First-principles data

Crystal	System	Functional	Remark	Result
the reaction ScBr3* → ScBr2* + Br* on Al/Sc-terminated Al3Sc(111) precovered with 10.3 Sc per nm²	1.16 nm² cell	optB88-vdW//rev-vdW-DF2	the same calculation in rev-vdW-DF2 missed its lab check on clean surfaces' barriers	apparent activation energy relative to the gas-phase reactant -4.13 eV; transition-state destabilization relative to the clean surface, both energies referenced to the gas (positive = less stable) -1.65 eV
dissociation of adsorbed MoCl₅ into adsorbed MoCl₄ and Cl on the H-covered, Si-terminated Mo₃Si(110) surface (14.8 H nm⁻²)	A = 1.35 nm²	rev-vdW-DF2	this method missed its lab check on clean surfaces' barriers; the layer rearranges into a higher form than its reference, and a lower one may exist; a lower path, on which other bonds change too, may exist; any barrier to entering the layer is left out	apparent activation energy relative to the gas-phase reactant -2.85 eV
dissociation of adsorbed Ta(CH₃)₃Cl₂ into adsorbed Ta(CH₃)₃Cl and Cl on the H-covered, Al-terminated Al₃Ta(110) surface (17.2 H nm⁻²)	A = 1.4 nm²	r²SCAN+rVV10//rev-vdW-DF2	the same calculation in rev-vdW-DF2 missed its lab check on clean surfaces' barriers; the barrier may be too high, as the path starts above the reactants' lowest state; the surface itself rearranges; the layer rearranges into a higher form than its reference, and a lower one may exist; the search may have missed a lower arrangement of the layer; may include a further rebuilding of the surface; any barrier to entering the layer is left out	apparent activation energy relative to the gas-phase reactant 0.09 eV
HCOOH* → COOH* + H* on EtCp-precovered Rh(211) (1.7 EtCp/nm²)	A = 1.78 nm²	optB88-vdW//rev-vdW-DF2	the same calculation in rev-vdW-DF2 missed its lab check on clean surfaces' barriers; any barrier to entering the layer is left out	apparent activation energy relative to the gas-phase reactant -0.82 eV
reaction Ni(tmeda)Cl2* → NiCl2* + tmeda* on Al/Ni-terminated NiAl(110) precovered with 6.1 Cl per nm²	1.64 nm² cell, tmeda: tetramethylethylenediamine	rev-vdW-DF2	this method missed its lab check on clean surfaces' barriers; the barrier may be too high, as the path starts above the reactants' lowest state; the search may have missed a lower arrangement of the layer; the path may rise further; any barrier to entering the layer is left out; only an estimate, as no saddle converged	apparent activation energy relative to the gas-phase reactant -1.12 eV
dissociation of adsorbed HCOOH to adsorbed COOH and H on Ir(111) with 1.9 preadsorbed acetylacetonate ligands per nm²	1.61 nm² cell, acac: acetylacetonate	rev-vdW-DF2	this method missed its lab check on clean surfaces' barriers; any barrier to entering the layer is left out	apparent activation energy relative to the gas-phase reactant -0.29 eV
decomposition of surface-bound CH₃CH(CH₃)OH to surface-bound CH₃CH(CH₂)OH and H on Ru(0001) with 5.9 coadsorbed Cl atoms per nm²	A = 1.02 nm²	optB88-vdW//rev-vdW-DF2	the same calculation in rev-vdW-DF2 missed its lab check on clean surfaces' barriers; any barrier to entering the layer is left out	apparent activation energy relative to the gas-phase reactant -0.29 eV
reaction Mo(CH2CHCH2)Cp(CO)2* → Mo(CH2CHCH2)(CO)2* + (Cp)* on Mo(321) precovered with 10.8 H per nm²	A = 1.67 nm²	RPBE//rev-vdW-DF2	the barrier may be too high, as the path starts above the reactants' lowest state	apparent activation energy relative to the gas-phase reactant 1.03 eV